First-principles data

SbF⁺ + O + 2e⁻ channel in electron ionization of gaseous SbOF by CCSD(T)//ωB97X-D3(BJ) (remark: not checked against measurements) -> reaction threshold energy from thermochemistry at 0 K 13.38 eV
process CrO2Cl(NH2)(g) + e⁻ → CrO2(NH2)(g) + Cl⁺(g) + 2e⁻ by B2GP-PLYP-D3(BJ)//ωB97X-D3(BJ) (remark: not checked against measurements; the double hybrid and the other functionals disagree; spin-contaminated) -> reaction threshold energy from thermochemistry at 0 K 18.38 eV